We ran r2SCAN on Y on Hf's site next to a vacancy of O in monoclinic HfO2 [P21/c] (in its lowest form at each charge) (remark: the supercell may bias an open shell's anisotropy; not checked against measurements) and found that its lowest eigenvalue of the elastic dipole tensor in charge state 0 (positive for lattice expansion) is 4.1 eV, its median of the three elastic dipole tensor eigenvalues for the defect with charge 0 (positive when the crystal tends to expand) is 4.9 eV and its maximum eigenvalue of the elastic dipole tensor P_ij for q = 0 (positive = expansive) is 8.6 eV.

When Fe on Ta's site in Ta2C [P-3m1] (rich limits set by the pure elements or spontaneous vacancies, ignoring other compounds) is calculated with RPBE on r2SCAN geometries (remark: not checked against measurements), the solution energy of Fe under Ta-rich conditions, relative to bulk Fe is 2.21 eV and the solution energy of Fe under C-rich conditions, relative to bulk Fe is 1.22 eV.

We ran r2SCAN on Ru diffusion along the Σ3(112)[11̄0] symmetric tilt GB in fcc Rh (remark: this method missed its lab check; not relaxed in its magnetic state) and found that its activation energy difference relative to bulk diffusion, along the easiest direction is -1.22 eV and its effective boundary activation energy with segregation, Q_gb + E_seg, minus the bulk activation energy (lowest-Q direction) is -1.24 eV.

When TaCl₅ on clean AlN(101̄0) (coverage 1.08 per nm², reacted: split into TaCl4 (on Al and N) and Cl (on Al), 1 Ta-Cl bond opened) is calculated with r2SCAN+rVV10 (remark: not checked against measurements; other products may be lower), the energy of reactive adsorption from the gas phase, negative for exothermic adsorption is -5.93 eV.

We ran HSE06-D3(BJ)//r2SCAN+rVV10 with a ωB97M-V cluster correction on the etch step (*Si)2SiI2 + I(g) → (*Si)SiI3 + *Si• (I• breaking the Si-Si back bond; once the site has reacted with 1 HI) on mono-H-terminated Si(100)-(2×1) (one H bonded to each dimer atom) (cell area 1.18 nm²) (remark: r2SCAN+rVV10 missed its lab check on barriers; a barrierless path may exist; a structure isn't fully relaxed; its electronic state is in doubt; semilocal DFT tends to lower or remove radicals' barriers) and found that its E(TS) − E(adsorbed state) is 0.34 eV and its reverse activation barrier, E_a,rev is 0.47 eV.

We ran HSE06 ΔSCF on r2SCAN geometries on a Ga atom (neighbours O at 1.85, 1.89, 2.00 and 2.04 Å; H at 1.60 Å; nearest metal Ga at 2.92 Å; 1.6 Å from the defect) at an O vacancy with one H 4.1 Å away (charge +1; as H on metal; the missing O was bonded to 3 Ga; the metals nearest to the vacant site are Ga at 2.2 Å, Ga at 2.6 Å, Ga at 2.9 Å, Ga at 3.1 Å and Ga at 3.1 Å) in amorphous In-Ga oxide (In:Ga = 1:5) (remark: not checked against measurements; a learned potential made the glass; without the cell's charged background, about 0.2 eV higher per unit of positive charge) and found that its Ga 2p BE shift vs. mean Ga BE of the defect-free film is -0.27 eV.

We ran PBEsol on the band of the symmetric C-H stretch of CH3 bonded to Al (3 modes per cell) at the reacting site after the step O-SiMe3* + [AlMe2(OiPr)]2 → O-Al2Me3(OiPr)2* + SiMe4 (earlier: SiMe3(NMe2) binds at O-H and loses NMe2 as HNMe2) on low-cristobalite SiO₂(101) (single-silanol coverage: 4.9 nm⁻²) (simulation cell of 1.6 nm²) (remark: the product may have lower forms) and found that its ⟨d⟩ of the stretching bonds is 1.106 Å.

We ran r2SCAN+rVV10 on an adatom of F on free-standing monolayer MoS2 (2H) under 4% biaxial tension (remark: depends on the cell's size; not checked against measurements) and found that its E_form (neutral, from F₂ gas) is -0.60 eV.